Simulation summary

Crystal	Space group	Case	Theory	Remark	Result
ordered W₀.₅Mo₀.₅Te₀.₅Se₁.₅	#156	-	r2SCAN+rVV10	-	heat of formation -0.5 eV per atom
Cu2O(AsO4)	Pc	-	DFT-HSE06	-	maximum magnitude of the atomic-sphere moment μ(Cu) 1.02 Bohr magnetons; maximum magnitude of the atomic-sphere moment μ(O) 0.25 Bohr magnetons
Mg3Au3Ga2	C2/m	-	DFT-r2SCAN	-	plasma frequency ωp 7.14 eV; rms Fermi velocity ⟨v_F²⟩^(1/2) 10.4 ×10⁵ m/s; electrical resistivity times electron MFP 10.9 ×10⁻¹⁶ Ω m²; minimum plasma energy ħω_p 6.92 eV; largest principal value of ωp 7.39 eV; electrical resistivity times electron mean free path (ρ·λ) for transport along the best axis 10.2 ×10⁻¹⁶ Ω m²
EuTiO3Cl	C2/m	-	DFT-HSE06	-	computed direct band gap 3.12 eV
Sc4CBiSb	Cmcm	-	DFT-r2SCAN	-	single-crystal elastic constant C44 26.8 GPa; single-crystal elastic constant C55 70.1 GPa; single-crystal elastic constant C66 26.7 GPa
Sr5Cr2N7	P-1	-	DFT-HSE06	-	computed band gap 2.2 eV
VFe₂Ni	#166	-	DFT-r2SCAN	-	worst-axis resistivity scaling figure of merit ρ0 × λ 17.0 ×10⁻¹⁶ Ω m²; transport spin polarization Pt 8 %
Cs4Pm3YS8	R-3m	-	r2SCAN+rVV10 shifted to the HSE06 gap	4f levels left out	absorption threshold for vertical transitions at α = 1 μm⁻¹ 3.41 eV; computed offset of the absorption onset above the band gap 0.42 eV; absorption threshold for vertical transitions at α = 10 μm⁻¹ 3.61 eV; α_dir(589 nm) 0.00 per μm; ideal PCE at 0.5 μm absorber thickness (direct transitions only) 1.6 %
CaMgSbI	R-3m	-	r2SCAN+rVV10	-	CBM effective mass 0.39 m0
RbNaTeCl₆	#149	-	r2SCAN+rVV10	-	cell volume per atom 32 Å³ per atom
RbSb2O4(PO4)	C2/c	121Sb Mössbauer spectrum	DFT-r2SCAN	-	⟨δ⟩ relative to InSb 8.51 mm/s
TlAgBeF4	P21/m	-	DFT-r2SCAN	-	effective mass of holes at 4° to the a-axis 3.3 m0; m* of holes at 4° from the normal to (001) 10 m0; hole mass along the b-axis 19 m0